First-principles data

| formula | space group | system | theory | remark | result |
|---|---|---|---|---|---|
| C | Fd-3m | knocked-on carbon atom, [-1 0.19 0] recoil in a 184-atom cell at 0 K, 4-fold C coordination, launched 47° from the vector to a bonded neighbour, initial line of flight passing 0.7 Å from the C atom 3.5 Å ahead | r2SCAN molecular dynamics | not checked against measurements | displacement threshold energy E_d for creating a stable defect of any kind 34.2 eV; displacement threshold T_d for generating any Frenkel pair 34.2 eV |
| ordered Si0.5Ge0.5 | F-43m | knocked-on silicon atom, PKA bonded to 4 Ge, 144-atom supercell, T = 0 K, recoil about 3° off [111] and 3° from the direction to a bonded neighbor, impact parameter 0.1 Å with the Ge atom 2.4 Å ahead | r2SCAN molecular dynamics | not checked against measurements | displacement threshold energy E_d for creating a stable defect of any kind 15.0 eV; displacement threshold T_d for generating any Frenkel pair 15.0 eV |
| AlN | P63mc | knocked-on nitrogen atom, WZ, PKA coordinated by 4 Al, 192 atoms, 0 K, [-0.37 1 -0.63 0.32] recoil, 20° to a PKA→bonded neighbor vector, impact parameter b = 0.7 Å for Al 1.8 Å downrange | r2SCAN molecular dynamics | not checked against measurements | displacement threshold energy E_d for creating a stable defect of any kind 37.4 eV; displacement threshold T_d for generating any Frenkel pair 37.4 eV |
| SiC | P63mc | recoiling C atom, 4H polytype, on one of the polytype's inequivalent sites, bonded to 4 Si, 192-atom cell at 0 K, kicked along [-0.03 -0.97 1 0.8], 57° from pointing at a bonded neighbour, on a line that passes 1.6 Å from the Si atom 4.1 Å ahead | r2SCAN molecular dynamics | not checked against measurements | displacement threshold energy E_d for creating a stable defect of any kind 21.6 eV; displacement threshold T_d for generating any Frenkel pair 21.6 eV |
| MgO | Fm-3m | recoiling O atom, bonded to 6 Mg, 184-atom cell at 0 K, kicked about 3° off [100], 3° from pointing at a bonded neighbour, on a line that passes 0.1 Å from the Mg atom 2.1 Å ahead | PBEsol molecular dynamics | the same calculation in r2SCAN missed its lab check in oxides | displacement threshold energy E_d for creating a stable defect of any kind 93.0 eV |
| Al2O3 | - | knocked-on oxygen atom, corundum phase, 190 atoms, 0 K, recoil atom 4-fold coordinated by Al, initial velocity at ≈3° to [11-20] and 24° to the vector toward a coordinating atom, along a line passing 0.2 Å from the O atom 4.8 Å in front | r2SCAN molecular dynamics | this method missed its lab check in oxides | displacement threshold energy E_d for creating a stable defect of any kind 41.0 eV; displacement threshold T_d for generating any Frenkel pair 41.0 eV |